| crystal | space group | theory | elastic stiffness coefficient c44 [GPa] | νH | theoretical Vickers hardness (Hv, empirical model) [GPa] | longitudinal sound velocity vl (polycrystalline) [km s⁻¹] | transverse elastic wave velocity in the polycrystal [km s⁻¹] | elastic-constant Debye temperature TD [K] |
|---|---|---|---|---|---|---|---|---|
| rhombohedral In7P2Sb5 | R3m, No. 160 | PBEsol | 19.65 | 0.301 | 3.256 | 3.716 | 1.983 | 208.0 |